{"formula": "AlH3 adsorbed on W(110)", "xc": "r2SCAN+rVV10//rev-vdW-DF2", "remark": "the same calculation in rev-vdW-DF2 missed its lab check on binding energies", "harmonic free energy of adsorption at 10 Pa (200 °C) [eV]": -2.76, "harmonic free energy of adsorption at 10 Pa (300 °C) [eV]": -2.52, "harmonic free energy of adsorption at 10 Pa (400 °C) [eV]": -2.29}
{"formula": "Si0.5Ge0.5(100)-(2×1), with one H on each dimer atom", "case": "surface Ge atom (bonded to H and 2 Ge, and to N of the adsorbate; level with the adsorbate-free surface's top heavy atom) beside reacted NF3 (split into F2N (on Ge) and F (on Si)), coverage 0.82 per nm²", "xc": "r2SCAN+rVV10", "remark": "one random arrangement of the alloy; other products may be lower", "bond length Ge-H [Å]": 1.54, "bond length Ge-Ge [Å]": 2.43, "bond length Ge-N (to the adsorbate) [Å]": 1.98}
{"formula": "bare monoclinic HfO2(001)", "case": "etch step CHF3(g) → CHF2 (on 1 Hf and 1 O) + F (on 2 Hf) (CHF3 breaking its C-F bond), 1.06 nm² cell", "xc": "RPBE//r2SCAN+rVV10", "remark": "not checked against measurements; the surface is metastable, as it has a lower form", "activation barrier (from the adsorbed state) [eV]": 0.79, "transition-state energy (relative to the separated reactants) [eV]": 0.93, "reverse barrier [eV]": 2.77, "overall barrier (largest rise from any state to a later one) [eV]": 0.93}
{"formula": "gaseous SiCl(OH)3", "case": "name: chlorotrihydroxysilane", "xc": "ωB97X-D3(BJ)", "zero-point energy [eV]": 1.229, "lowest harmonic wavenumber [cm-1]": 138, "highest harmonic wavenumber [cm-1]": 3929}